Calculated properties

At the GFN1-xTB (tight binding) level, alpha-titanium (+1% biaxial strain in (0001), no Poisson relaxation) shows a lowest zone-center optical phonon frequency (negative if imaginary) of 151.6 cm^-1.
At the DFT-PBEsol level, YAl2N3 [P3m1] shows a lowest zone-center optical phonon frequency (negative if imaginary) of 76.49 cm^-1.
According to vdW-DF-C09, zinc oxide has a lowest zone-center optical phonon frequency (negative if imaginary) of 52.20 cm^-1.
According to PET-OMAD-S+D3(BJ) (machine-learned potential), Al4GaN6Sc [Cm, monoclinic] has a lowest zone-center optical phonon frequency (negative if imaginary) of 148.5 cm^-1.
At the DFT (LDA) level, InAlSb2 [P-4m2] shows a lowest zone-center optical phonon frequency (negative if imaginary) of 48.96 cm^-1.
According to DFT-PBE, HgS2Zn [P3m1, trigonal] has a lowest zone-center optical phonon frequency (negative if imaginary) of 38.45 cm^-1.
At the DFT-r2SCAN level, FeSi-type cobalt monogermanide shows a lowest zone-center optical phonon frequency (negative if imaginary) of 144.2 cm^-1.
At the SevenNet-l3i5 (machine-learned potential) level, AuCuGa2Se4 [I-4, tetragonal] shows a lowest zone-center optical phonon frequency (negative if imaginary) of 17.59 cm^-1.